Calculated properties

We ran MS-B86bl on CsLuSSe [R3m] and found that its energy of formation is -1.71 eV/atom.
We ran MACE-MPA-0 (machine-learned potential) on Na7BiO6 [R3] and found that its energy of formation is -1.41 eV/atom.